Simulation summary

| Formula | System | Functional | Remark | Result |
|---|---|---|---|---|
| (100)-oriented germanium (2×1 surface, 1 OH + 1 H on each dimer, all OH on one side of the dimer row) | etch step (*Ge)2(*GeH)Ge(OH) + HF(g) + HF(g) → (*Ge)2(*GeH)GeF + HF(g) + H2O(g) (HF replacing OH, with a second HF as the proton's relay), at the Ge initially bonded to O at 1.80 Å and to Ge at 2.44, 2.45 and 2.52 Å, breaking its 1.80 Å bond, 1.28 nm² cell | rev-vdW-DF2//r²SCAN+rVV10 | r2SCAN+rVV10 missed its lab check on barriers | activation energy E_a with respect to the adsorbed reactant state 0.62 eV; E(TS) − E(separated reactants) -1.01 eV; reverse activation barrier with respect to the adsorbed final state 0.20 eV; overall reaction barrier, taken as the greatest climb from any state to a later one on the energy profile including desorption 1.35 eV |
| amorphous Al2O3 with 7.2 F/nm² | ligand transfer F* + B(CH3)3 → CH3* + BF(CH3)2, which hands CH3 to a top Al atom (originally bonded to 2 O and 2 F), 1.11 nm² slab cell | ωB97M-V//r²SCAN+rVV10 | r2SCAN+rVV10 missed its lab check on barriers; one patch of a glass that a learned potential made; the surface is metastable, as it has a lower form | energy barrier from the adsorbed state 0.68 eV; energy of the transition state relative to the isolated reactants 0.18 eV; reverse barrier height referenced to the adsorbed products 0.21 eV |
| OH-terminated α-cristobalite SiO2(101) with 4.9 OH nm⁻² as single silanols | reaction O-SiH(NMe2)(OH)* + H2O → O-SiH(OH)2* + HNMe2 (co-reactant's ligand exchange; following O-H* + SiH(NMe2)3 → O-SiH(NMe2)2* + HNMe2 and then O-SiH(NMe2)2* + H2O → O-SiH(NMe2)(OH)* + HNMe2; the grafted Si is bonded to one O of the surface), A_cell = 1.63 nm² | HSE06-D3(BJ)//r²SCAN+rVV10 with a ωB97M-V cluster correction | r2SCAN+rVV10 missed its lab check on barriers; a higher saddle may lie on the way | reaction barrier with respect to the adsorbed initial state 0.85 eV; ΔE‡ relative to separated reactants 0.00 eV |
| hydroxylated monoclinic HfO2(-111), with 2.3 terminal OH and 2.3 bridging OH per nm² | reaction O-H* + Sb(NMe2)3 → O-Sb(NMe2)2* + HNMe2 (first ligand exchange), 1.31 nm² cell | ωB97M-V//r²SCAN+rVV10 | r2SCAN+rVV10 missed its lab check on barriers; the barrier may be largely the molecule's release from another site | energy barrier measured from the adsorbed state 0.45 eV; apparent activation energy (TS relative to the separated reactants) -1.38 eV; E_b,rev referenced to the adsorbed products 0.57 eV; energetic span of the reaction path, desorption included (largest rise from any state to a later one) 0.45 eV |
| β-Ga2O3(010) (clean surface) | etch step *OH + *OH → *O + H2O(g) (H2O forming from OH and a neighbouring OH; once the site has reacted with 2 HCl), A_cell = 1.37 nm² | RPBE//r²SCAN+rVV10 | not checked against measurements; a higher saddle may lie on the way; the initial surface may have a lower form; the saddle covers only a later part of the step; the surface is metastable, as it has a lower form | kinetic barrier 1.60 eV |
| adsorbate-free Ni(100) | etch step CH3Cl(g) → CH3 (on 2 Ni) + Cl (on 4 Ni) (CH3Cl breaking its C-Cl bond), 0.96 nm² slab cell | RPBE//r²SCAN+rVV10 | not checked against measurements | energy barrier from the adsorbed state 0.39 eV; energy of the transition state relative to the isolated reactants 0.57 eV; activation energy of the reverse reaction 1.76 eV; overall barrier (largest rise from any state to a later one) 0.57 eV |
| clean Si(001)-2×1 | reaction H2O(g) → OH* + H* (dissociative adsorption) at facing atoms of two dimer rows (bare Si and bare Si), 2.36 nm² cell | RPBE//r²SCAN+rVV10 | r2SCAN+rVV10 missed its lab check on barriers; a state with two lone dangling bonds may have a lower, spin-polarized form | reaction barrier with respect to the adsorbed initial state 0.79 eV; ΔE‡ relative to separated reactants 0.34 eV; activation barrier for the reverse reaction 2.07 eV |
| β-Si3N4(0001) (OH: 6.0 nm⁻², NH: 6.0 nm⁻²) | etch step (*N)Si(OH)3 + H2O(g) → *NH + Si(OH)4(g) (H2O breaking the last Si-N back bond, with a neighbouring group of the surface as the proton's relay; once the site has reacted with 2 H2O), A_cell = 1.50 nm² | HSE06-D3(BJ)//r²SCAN+rVV10 with a ωB97M-V cluster correction | r2SCAN+rVV10 missed its lab check on barriers; the reference surface relaxed to a lower form; the surface is metastable, as it has a lower form | activation energy E_a with respect to the adsorbed reactant state 1.89 eV; E(TS) − E(separated reactants) 1.29 eV; reverse activation barrier with respect to the adsorbed final state 2.00 eV |
| dimerized Si0.5Ge0.5(100)-(2×1) with all dimer atoms singly capped by fluorine | etch step F2(g) → F (on a further Ge and a further Si) + F (on the site's neighbour Si), with the surface's Ge-Si parted (the first reaction of F2 near the Ge-Si dimer bond of (*Ge)(*Si)(*SiF)GeF), at a site with one Ge that starts bonded to F at 1.75, Si at 2.40, Si at 2.47 and Ge at 2.44 Å, 1.22 nm² cell | r²SCAN+rVV10 | this method missed its lab check on barriers; another bond may react more easily; one random arrangement of the alloy; the saddle may be that of another motion | activation energy E_a with respect to the adsorbed reactant state 0.06 eV; E(TS) − E(separated reactants) -0.17 eV; reverse barrier height 6.54 eV; overall energy barrier (largest rise from any state to a later one) 0.06 eV |
| LiF(100) surface | ligand transfer F* + AlCl(CH3)2 → Cl* + AlF(CH3)2, which hands Cl to a top Li atom (originally bonded to 5 F), 1.18 nm² slab cell | rev-vdW-DF2//r²SCAN+rVV10 | r2SCAN+rVV10 missed its lab check on barriers; no saddle was found | energy barrier from the adsorbed state 1.31 eV |
| clean GaP(110) surface | reaction GeH4(g) → GeH3* + H* (dissociative adsorption; GeH3 goes to the Ga atom and H to the P atom) at two bonded surface atoms (bare Ga and bare P), A_cell = 1.25 nm² | r²SCAN+rVV10 | this method missed its lab check on barriers | reaction barrier with respect to the adsorbed initial state 1.21 eV; ΔE‡ relative to separated reactants 0.81 eV; activation barrier for the reverse reaction 0.99 eV; overall energy barrier (largest rise from any state to a subsequent one) 1.21 eV |
| TaN(0001) (θ phase), NH-terminated with every next-layer N site filled by NH | reaction N-H* + Ta(NtBu)(NEtMe)3 → N-Ta(NtBu)(NEtMe)2* + HNEtMe (first ligand exchange), in-plane supercell area 0.89 nm² | RPBE//r²SCAN+rVV10 | r2SCAN+rVV10 missed its lab check on barriers; a higher saddle may lie on the way; crowded by its periodic images; its electronic state is in doubt | energy barrier measured from the adsorbed state 2.74 eV; apparent activation energy (TS relative to the separated reactants) 3.60 eV; E_b,rev referenced to the adsorbed products 0.27 eV |
| zinc-blende ZnS(110) with one H2S per top-layer Zn, one third dissociated into SH and H | etch step *Zn + *SH + HCl(g) + H2O(g) → *Zn-Cl + H2O(g) + H2S(g) (HCl turning SH into H2S, with H2O as the proton's relay), 1.22 nm² slab cell | RPBE//r²SCAN+rVV10 | not checked against measurements; the reference surface relaxed to a lower form | energy barrier from the adsorbed state 0.46 eV; energy of the transition state relative to the isolated reactants 0.33 eV; E_TS − E_intermediate for the reverse step 0.16 eV |
| AlN(10-10) surface with one NH2 bonded to each topmost Al atom and one H to each topmost N atom | reaction N-AlMeCl* + H → N-AlMe* + HCl (ligand's removal by a hydrogen atom; following N-H* + AlMe2Cl → N-AlMeCl* + CH4; the grafted Al is bonded to one N and one NH2 of the surface), A_cell = 0.93 nm² | RPBE//r²SCAN+rVV10 | not checked against measurements; a lower path may exist; no saddle was found | reaction barrier with respect to the adsorbed initial state 1.05 eV |
| tetragonal SrTiO3(001) (clean, TiO2-terminated) | etch step ClF3(g) → Cl (on 2 O) + 3 F (each on 1 Ti) (ClF3 breaking its Cl-F bond), 1.21 nm² slab cell | HSE06-D3(BJ)//r²SCAN+rVV10 | not checked against measurements; a lower path may exist | energy barrier from the adsorbed state 0.00 eV; energy of the transition state relative to the isolated reactants -2.10 eV; activation energy of the reverse reaction 3.60 eV |
| six-coordinate site of α-AlF3(01-12) | ligand transfer F* + Ga(CH3)3 → CH3* + GaF(CH3)2, which hands CH3 to a top Al atom (originally bonded to 6 F), 1.92 nm² slab cell | RPBE//r²SCAN+rVV10 | r2SCAN+rVV10 missed its lab check on barriers; a higher saddle may lie on the way; the barrier may be largely the molecule's release from another site; the saddle may be that of another motion | energy barrier from the adsorbed state 1.29 eV; energy of the transition state relative to the isolated reactants 1.08 eV; reverse barrier height referenced to the adsorbed products 1.52 eV |
| bare GaN(10-10) | reaction WF6 → WF5* + F* (dissociative adsorption), 0.99 nm² cell | rev-vdW-DF2//r²SCAN+rVV10 | r2SCAN+rVV10 missed its lab check on barriers; a higher saddle may lie on the way; the saddle covers only a later part of the step | energy barrier measured from the adsorbed state 0.10 eV; apparent activation energy (TS relative to the separated reactants) -1.90 eV |
| Ta(110) with 3.3 F per nm² on its terrace | etch step *TaO + *F → TaOF(g) (the Ta is an adatom, and takes F from the terrace), 1.23 nm² cell | rev-vdW-DF2//r²SCAN+rVV10 | not checked against measurements; a higher saddle may lie on the way | ΔE‡ 0.50 eV; reverse barrier height referenced to the adsorbed products 0.83 eV; effective barrier including desorption, defined as the largest rise from any state to a later state 5.27 eV |
| InF3(01-12) | ligand transfer F* + GaCl3 → Cl* + GaFCl2, which hands Cl to a top In atom (originally bonded to 6 F), 1.17 nm² cell | RPBE//r²SCAN+rVV10 | r2SCAN+rVV10 missed its lab check on barriers; a higher saddle may lie on the way | energy barrier from the adsorbed state 1.09 eV; energy of the transition state relative to the isolated reactants 0.52 eV; reverse barrier height referenced to the adsorbed products 0.12 eV |
| amorphous form of AlOF | ligand transfer F* + SiBr4 → Br* + SiFBr3, which hands Br to a top Al atom (originally bonded to 4 F and 2 O), 1.39 nm² slab cell | rev-vdW-DF2//r²SCAN+rVV10 | r2SCAN+rVV10 missed its lab check on barriers; a lower path may exist; one site of one small amorphous model; the barrier may be largely the molecule's release from another site; the starting site has a lower form | energy barrier from the adsorbed state 1.42 eV; energy of the transition state relative to the isolated reactants 0.86 eV; reverse barrier height referenced to the adsorbed products 0.68 eV |
| bare Co(0001) | etch step CH3Cl(g) → CH3 (on 3 Co) + Cl (on 3 Co) (CH3Cl breaking its C-Cl bond), 0.84 nm² cell | RPBE//r²SCAN+rVV10 | not checked against measurements; a higher saddle may lie on the way; the saddle covers only a later part of the step; the saddle may be that of another motion | E_a from the initial state of the path 0.21 eV; energy of the transition state relative to the isolated reactants -0.90 eV |
| otherwise hydrogen-terminated diamond (111) | reaction NH2* → NH* + H* (decomposition of an adsorbed fragment; the group's H moves to a surface C atom that is two bonds from its site) at two neighbouring top atoms (C-NH2 and bare C), A_cell = 0.88 nm² | r²SCAN+rVV10 | this method missed its lab check on barriers | barrier height ΔE‡ 1.36 eV; activation barrier for the reverse reaction 1.32 eV |
| vitreous WO3 | reaction W-O + HCl → W-Cl + H-O of one molecule with one W-O bond, via the lowest-energy TS located among the bonds studied | rev-vdW-DF2 on r²SCAN+rVV10 geometries | barely checked against measurements; a learned potential made the glass; its cells are open ones, with large voids; probably about 0.2 eV too low, to judge by coupled cluster on molecules; the search is unsure in glasses with a metal; the molecule may have easier ways to react; the attacked bond doesn't fully break | E_act with respect to the molecule's most favorable state next to the bond 0.22 eV |
| amorphous form of HfOF2 | ligand transfer F* + HCl → Cl* + HF, which hands Cl to a top Hf atom (originally bonded to 6 F), 1.39 nm² slab cell | RPBE//r²SCAN+rVV10 | r2SCAN+rVV10 missed its lab check on barriers; one site of one small amorphous model; the barrier may be largely the molecule's release from another site | energy barrier from the adsorbed state 0.57 eV; energy of the transition state relative to the isolated reactants 0.51 eV; reverse barrier height referenced to the adsorbed products 0.11 eV; effective barrier including desorption, defined as the largest rise from any state to a later state 0.57 eV |